DFT (r2SCAN) gives 2H-GeC (initial structure: wurtzite) a computed smallest direct gap of 3.298 eV.

PBE+D3(BJ) gives Fe<sub>2</sub>Ta<sub>4</sub>S<sub>5</sub>Se<sub>5</sub> (Cm) (non-spin-polarized) a volume of 19.8 Å³/atom.

DFT-PBEsol gives WMo2N3 (Cmc21) (at 10 GPa) a density of states within about 0.4 eV of the Fermi level of 0.438 states/eV per atom.

DFT-PBEsol gives Au2CdMnCl6 (R3) a volume of 23.1 Å³/atom.

MACE-MPA-0 (machine-learned potential) predicts that K3As5O9 (P31m) (remark: without LO-TO splitting) has a highest zone-center phonon frequency of 819 cm-1.

DFT-PBEsol gives CdSnHg<sub>2</sub>Se<sub>4</sub> (Pmmm) (constrained to the CdSnHg<sub>2</sub>S<sub>4</sub> lattice) a density of states within about 0.2 eV of the Fermi level of 0.198 states/eV per atom.

DFT-PBEsol predicts that Cs3BiSbCl9 (P3m1) has a volume of 33.2 Å³/atom.

LAK predicts that YAgO<sub>2</sub> (P-6m2) (P3m1 starting geometry) (remark: doubtful: it includes the strain energy of another functional's geometry) has an energy relative to the P-6m2 structure of 0.03 meV/atom.

DFT (LDA) predicts that V<sub>3</sub>B<sub>4</sub> (Immm) (+0.8% (001) biaxial strain) has a computed band gap of 0.00 eV.

DFT-PBEsol gives MnFeNi<sub>6</sub> (P4/mmm) a lattice constant a of 3.500 Å, a lattice constant c of 6.998 Å, a density of 8.967 g/cm³ and a mean distance to the nearest neighbour of 2.461 Å.

DFT-PBE gives Y2O3 (R-3c) (+0.75% biaxial strain in the (0001) plane) a lowest optical phonon at the zone centre (negative if imaginary) of 142.4 cm⁻¹, a mean electronic relative permittivity of 4.150, a long-wavelength refractive index (mean over directions) of 2.037 and a birefringence (extraordinary less ordinary index) of -0.063. Experiment gives unstrained Y2O3 (Ia-3) an electronic permittivity of 3.7 (square of refractive index) and a refractive index of 1.92 (at 589 nm).

DFT-PBEsol gives Y2Co2O3S3 (P-4m2) a net magnetic moment of 0.13 μB/atom.

DFT-PBEsol predicts that SbInS<sub>2</sub> (P-6m2) (remark: without LO-TO splitting) has a highest zone-center phonon frequency of 282 cm-1.

DFT (LDA) gives RhCu3 (Cmmm) a density of states within about 0.2 eV of the Fermi level of 0.717 states/eV per atom and a mean Fermi velocity of 3.913 10⁵ m/s.

revTPSS gives V2WTiO8 (Pm) a density of states within about 0.4 eV of the Fermi level of 0.335 states/eV per atom, a spin polarisation near the Fermi level of 71.07 % and a largest spin moment on one atom of 1.533 μB.

PET-OMat-S (machine-learned potential) gives Ir<sub>3</sub>CuAl<sub>12</sub> (Pmm2) (at p = 5 GPa) a volume of 15.1 Å³/atom.

PET-OMAD-S (machine-learned potential) predicts that Ti<sub>4</sub>V<sub>3</sub>N<sub>7</sub> (C2/m) (uniaxial strain ε = -1% along [100]) has a volume of 8.9 Å³/atom.

MACE-MPA-0 (machine-learned potential) predicts that Hf<sub>5</sub>Si<sub>4</sub>N (R-3m) has a lowest optical phonon at the zone centre (negative if imaginary) of 57.85 cm⁻¹.

DFT-PBE gives Mg<sub>5</sub>Zn (P2/m) a volume of 21.0 Å³/atom.

DFT-PBEsol predicts that Mg<sub>2</sub>SSe (P4/mmm) (under uniaxial strain of +1.5% in the [110] direction, other dimensions fixed) has a hole mass (harmonic mean over directions) of 0.396 m_e, an energy relative to the unstrained cell of 1.686 meV/atom and a uniaxial stress, positive in tension of 1.904 GPa.

DFT (r2SCAN) predicts that Hf3Zr2TiN6 (C2/m) (+3.6% uniaxial strain along [001]) has a lattice constant a of 9.974 Å, a lattice constant b of 4.478 Å, a lattice constant c of 6.625 Å, a density of 10.10 g/cm³, a mean distance to the nearest neighbour of 2.224 Å and a shortest distance from Hf to its first shell of neighbours of 2.202 Å.

DFT-PBE gives Sr<sub>2</sub>HfTaO<sub>6</sub> (C2/m) a density of states within about 0.2 eV of the Fermi level of 0.225 states/eV per atom.

PET-OMat-S (machine-learned potential) predicts that Ge<sub>2</sub>Y<sub>2</sub>Te<sub>5</sub> (P-3m1) has an elastic constant C44 of 17.98 GPa.

r²SCAN+rVV10 gives La<sub>2</sub>IrAuSi<sub>2</sub> (Imm2) (uniaxial strain ε = +3% along [100]) a density of states within about 0.2 eV of the Fermi level of 0.617 states/eV per atom.

DFT-PBE gives Mg<sub>4</sub>ZnS<sub>2</sub>Te<sub>3</sub> (R3m) a density of 3.537 g/cm³, a mean distance to the nearest neighbour of 2.588 Å, a lattice constant a of 4.317 Å, a lattice constant c of 53.20 Å and a mean distance from the Mg site to its 4 nearest neighbours of 2.653 Å.

MS2 predicts that MgLaYO<sub>4</sub> (I4mm) (at p = 2 GPa) has a volume of 12.5 Å³/atom.

PET-OMAD-S (machine-learned potential) gives SnPbSeTe (P2<sub>1</sub>/m) a volume of 29.8 Å³/atom.

DFT-PBE predicts that AlSc3O6 (R3) (+3% uniaxial strain along [0001]) has a computed smallest direct gap of 4.397 eV.

EAM (force field) gives Co5AgCu2 (Pm) (remark: without LO-TO splitting) a highest zone-center phonon frequency of 282 cm-1.

DFT-PBE gives SiPb (P6<sub>3</sub>/mmc) a formation energy of 0.58 eV/atom.

MACE-MPA-0 (machine-learned potential) predicts that HgCdTe<sub>2</sub> (F-43m) has an energy relative to the P-4m2 order of -1.199 meV/atom.

DFT-PBE predicts that YScIn<sub>2</sub>N<sub>4</sub> (R-3m) (remark: doubtful: it includes the strain energy of another functional's geometry) has a formation energy of -0.91 eV/atom.